Mo (space group Im3̄m, No. 229), decohesion at a (100) layer of selenium atoms substituting for molybdenum, Γ_Se = 2.52 nm⁻² (1 per 4 primitive 2D cells), cell charge q = 0, cleaved between atomic planes spaced by 1.58 Å / PBEsol on rescaled r2SCAN geometries (remark: not checked against measurements; may be of another magnetic state) / change in the rigid work of separation per Se atom (from the pure crystal's) -2.94 eV / peak traction (in rigid separation, estimated at r2SCAN's peak opening) 36.5 GPa / relative change in the peak traction (from the pure crystal's, estimated at r2SCAN's peak opening) -13.5 %